{"formula": "Hf2ZrIn", "sg": "I4/mmm, No. 139", "xc": "r2SCAN", "density of states at the Fermi level [per eV per atom]": 0.87}